a-Si:H with 10 at.% H (H<sub>12</sub>Si<sub>108</sub> model), reaction Si-Si + HBr → Si-Br + H-Si of one molecule with one Si-Si bond, at one typical 2.29 Å bond, attacked Si bonded to 1 H and 3 Si, leaving Si bonded to 4 Si at 103°, 113° and 123° to the bond | r2SCAN on r2SCAN+rVV10 geometries (remark: not checked against measurements; a learned potential made the glass; some cells of the glass have a lower form) | relative energy ΔE of the reactant complex (free gas + empty glass = 0) 1.47 eV